Calculated properties

formula	space group	case	method	remark	zero phonon line (hole capture at charge 0) [eV]	relaxation energy (hole capture at charge 0) [eV]	mean phonon energy (hole capture at charge 0) [meV]	lower bound on the Huang Rhys factor (hole capture at charge 0)	classical barrier to nonradiative capture (hole capture at charge 0) [eV]	emission peak if radiative (hole capture at charge 0) [eV]
ZrMo2O8	C2/m	interstitial H	r²SCAN+rVV10 with HSE06 band edges	further charges may be stable	3.13	1.04	88	11.9	1.05	2.09